Simulation summary

With r2SCAN+U, we obtain for monoclinic Cs3FeLiO4 (Cc, no. 9) a magnetization M of 0.0 μB/atom.

With r2SCAN+U+rVV10 shifted to the HSE06 gap, we obtain for monoclinic Cl5KMnZn (C2/c, no. 15) an index of refraction at 9° to the a-axis for a wavelength of 589 nm of 1.73, a refractive index at 589 nm for light polarized along b of 1.74 and a 589 nm index of refraction with vibration direction nearly normal to (001) of 1.76.

Calculations on hexagonal NiP2Zr2 (P63/mmc, no. 194) with r2SCAN yield an unscreened plasma energy of the conduction electrons of 2.43 eV, a minimum unscreened plasma energy over polarizations of 2.31 eV, a lowest-energy plasmon of 19.42 eV, a total solar absorptance of an opaque surface of 46 %, a luminous transmittance T_lum for a 10 nm thin film of 20 % and a spectral width of the indefinite-permittivity range of 0.00 eV.

With r2SCAN, we obtain for ZnSe2O5 (C2/c) a hole effective mass at 9° from [10−1] of 1.7 m_0, a hole effective mass at 11° from [101] of 2.3 m_0 and a hole effective mass along [010] of 3.7 m_0.